{"formula": "beta-vanadium pentoxide", "case": "+1.2% biaxial strain in the (001) plane", "xc": "LDA", "energy relative to the unstrained cell [meV/atom]": 2.881, "mean in-plane stress, positive in tension [GPa]": 3.515}
{"formula": "tetragonal Cu2SrO2", "sg": "#141", "case": "+1.6% uniaxial strain along [110]", "xc": "rigid-ion Morse (force field)", "remark": "doubtful: it relaxed to a cell whose proportions differ from the given one's by over 8%", "energy relative to the unstrained cell [meV/atom]": 0.500, "uniaxial stress, positive in tension [GPa]": 0.738}
{"formula": "trigonal RbCsTeF6", "sg": "#143", "case": "+0.5% biaxial strain in the (0001) plane", "xc": "PBEsol", "energy relative to the unstrained cell [meV/atom]": 0.108, "mean in-plane stress, positive in tension [GPa]": 0.184}
{"formula": "2H-zinc selenide", "case": "+1.8% shear strain between [11-20] and [1-100]", "xc": "PBEsol", "energy relative to the unstrained cell [meV/atom]": 0.614, "shear stress [GPa]": 0.492}